Calculated properties

Task: estimate the LDA (VWN) result for baddeleyite-type hafnium dioxide (-1.5% biaxial strain in the (100) plane, other dimensions held).
Answer: me* 1.37 mₑ